{"formula": "a-InGaZnO4 (cooling rate 270 K/ps)", "case": "In atom (bonded to 6 O; 3.34 Å from the defect) at an O vacancy (charge 0; the missing O was bonded to 1 In and 2 Ga; nearest metals Ga at 1.4 Å, Ga at 1.5 Å, In at 2.3 Å, In at 3.3 Å and In at 3.7 Å)", "xc": "r2SCAN", "remark": "not checked against measurements; a learned potential made the glass; includes a lasting rearrangement of the glass; with the core hole its sign may differ", "In 1s XPS binding energy shift (initial-state approximation) referenced to the mean of all In sites in the defect-free film [eV]": -0.33, "initial-state contribution to the In 1s binding energy shift, referenced to the same atom with no defect present [eV]": -0.05}